DFT results

Rb2InHCl6 (space group Cm) / r2SCAN+rVV10 shifted to the HSE06 gap / refractive index extrapolated to infinite wavelength: 1.69 / ε_∞: 2.85 / index of refraction at 589 nm: 1.71 / zero-frequency electronic birefringence Δn(0): 0.026 / optical birefringence at 589 nm: 0.028 / ν_d: 40
CdNi4Lu (space group F-43m) / DFT (r2SCAN) / E_form: -0.3 eV atom⁻¹
Pt3Gd (space group Pm-3m) / DFT (r2SCAN) / reflectivity for light of wavelength 450 nm: 66 % / reflectivity for light of wavelength 550 nm: 59 % / reflectivity for light of wavelength 633 nm: 47 % / reflectivity for light of wavelength 650 nm: 46 %
Sr5ZnGa6S15 (space group Ama2) / r2SCAN shifted to the HSE06 gap / refractive index extrapolated to infinite wavelength: 2.22 / ε_∞: 4.91 / index of refraction at 589 nm: 2.30 / zero-frequency electronic birefringence Δn(0): 0.013 / optical birefringence at 589 nm: 0.015 / ν_d: 20